When Pb substituting for Mn in Ac2MnNiO6 (C2/m) (1 in 4) is calculated with vdW-DF2, the total magnetization of the cell is 17 μ_B and the maximum local spin moment is 2.847 μ_B.
When a Re_W center in cubic WO₃ (1 in 8) is calculated with LDA (remark: doubtful), the total magnetization of the cell is 0.333 μ_B and the maximum local spin moment is 0.042 μ_B.